Computed values

| Crystal | Symmetry | System | Theory | Computed band gap [eV] |
|---|---|---|---|---|
| Cu1 Pt2 | I4/mmm | (001) surface plane, 5.6 Å slab | HSE06 | 0.00 |